Calculated properties

Al₄SnS₇ (aluminum tin sulfide) (space group Pc) by DFT (r2SCAN) → valence-band separation Ev1 − Ev2 0.00 eV
NaLi₂AsO₄ (space group Pmn2₁) by DFT (r2SCAN) → valence-band separation Ev1 − Ev2 0.00 eV
aluminium monosulfide (AlS) (space group Imm2) by DFT (r2SCAN) → valence-band separation Ev1 − Ev2 1.23 eV
NaSr₄Sb₃O₁₂ (space group P2₁/c) by DFT (r2SCAN) → valence-band separation Ev1 − Ev2 0.00 eV
BaGeSe₃ (space group C2/m) by r2SCAN+rVV10 → valence-band separation Ev1 − Ev2 0.20 eV
Rb₂CdThSe₄ (rubidium cadmium thorium selenide) (space group P2/m) by r2SCAN+rVV10 → valence-band separation Ev1 − Ev2 0.34 eV
Ca₃Ga₂N₄ (calcium gallium nitride) (space group C2/m) by DFT (r2SCAN) → valence-band separation Ev1 − Ev2 0.33 eV
BaSrOSe (space group Pca2₁) by r2SCAN+rVV10 → valence-band separation Ev1 − Ev2 0.00 eV
CdSn₂F₆·6H₂O (space group P-1) by r2SCAN+rVV10 → valence-band separation Ev1 − Ev2 0.30 eV
LiAgF₄ (lithium silver fluoride) (space group C2/c) by DFT (r2SCAN) → valence-band separation Ev1 − Ev2 0.04 eV
C₁₆H₁₂BrNO (space group P-1) by r2SCAN+rVV10 → valence-band separation Ev1 − Ev2 0.13 eV
BaTaVO₆ (barium tantalum vanadium oxide) (space group P3) by DFT (r2SCAN) → valence-band separation Ev1 − Ev2 0.14 eV
K₃NaZn₂Sn₂ intermetallic (space group Pm) by DFT (r2SCAN) → valence-band separation Ev1 − Ev2 0.56 eV
C₁₀H₁₂ClNO₃ (space group P2₁) by r2SCAN+rVV10 → valence-band separation Ev1 − Ev2 0.00 eV
SrSc₂Si₃O₁₀ (space group P2₁/m) by DFT (r2SCAN) → valence-band separation Ev1 − Ev2 0.00 eV
potassium hafnium fluoride (K₂HfF₆) (space group C2/c) by DFT (r2SCAN) → valence-band separation Ev1 − Ev2 0.00 eV
Tb₂SiO₄Se (space group Pbcm) by DFT (r2SCAN) → valence-band separation Ev1 − Ev2 0.00 eV
NaSr₂YF₈ (sodium strontium yttrium fluoride) (space group I-4m2) by DFT (r2SCAN) → valence-band separation Ev1 − Ev2 0.04 eV
LiTlCeBr₆ (lithium thallium cerium bromide) (space group P-31c) by r2SCAN+rVV10 → valence-band separation Ev1 − Ev2 0.42 eV
PaPdGeH (space group P3m1) by DFT (r2SCAN) → valence-band separation Ev1 − Ev2 0.72 eV
cubic double perovskite strontium magnesium molybdenum oxide by DFT (r2SCAN) → valence-band separation Ev1 − Ev2 0.00 eV
Rb2LiSb (space group Cmcm) by r2SCAN+rVV10 → valence-band separation Ev1 − Ev2 0.00 eV
tricalcium diantimonide (Ca₃Sb₂) (space group P-3m1) by r2SCAN+rVV10 → valence-band separation Ev1 − Ev2 0.89 eV
Ba₂CaS₃ (barium calcium sulfide) (space group P-3m1) by r2SCAN+rVV10 → valence-band separation Ev1 − Ev2 0.03 eV